Computed values

Q: What does r2SCAN with HSE06's shift give for Sb0.54Se0.46 glass (remark: a learned potential made the glass)?
A: The index of refraction at 1550 nm is 4.397.

Q: What does r2SCAN with HSE06's shift give for Te0.61Ge0.3Sn0.09 glass (remark: a learned potential made the glass)?
A: The index of refraction at 1550 nm is 4.709.

Q: What does r2SCAN with HSE06's shift give for amorphous Ge26Se56S18 (remark: a learned potential made the glass)?
A: The index of refraction at 1550 nm is 2.301.

Q: What does r2SCAN with HSE06's shift give for Se0.65S0.21Ge0.14 glass (remark: a learned potential made the glass)?
A: The index of refraction at 1550 nm is 2.370.

Task: estimate the r2SCAN with HSE06's shift result for Te0.56Ge0.22S0.11Se0.11 glass (remark: a learned potential made the glass).
Answer: index of refraction at 1550 nm 3.748

Task: estimate the r2SCAN with HSE06's shift result for amorphous In19Sb8Te73 (remark: a learned potential made the glass).
Answer: index of refraction at 1550 nm 4.564

Task: estimate the r2SCAN with HSE06's shift result for amorphous Ge14Sb14Se72 (remark: a learned potential made the glass).
Answer: index of refraction at 1550 nm 2.752

Q: What does r2SCAN with HSE06's shift give for amorphous In8Se56S36 (remark: a learned potential made the glass)?
A: The index of refraction at 1550 nm is 2.508.

Task: estimate the r2SCAN with HSE06's shift result for Te0.42Sb0.37Ge0.21 glass (remark: a learned potential made the glass).
Answer: index of refraction at 1550 nm 5.275

Q: What does r2SCAN with HSE06's shift give for Se0.56As0.29Ge0.15 glass (remark: a learned potential made the glass)?
A: The index of refraction at 1550 nm is 2.694.

Q: What does r2SCAN with HSE06's shift give for Te0.63As0.37 glass (remark: a learned potential made the glass)?
A: The index of refraction at 1550 nm is 4.535.

Task: estimate the r2SCAN with HSE06's shift result for Ge0.4S0.24Se0.23As0.13 glass (remark: a learned potential made the glass).
Answer: index of refraction at 1550 nm 3.011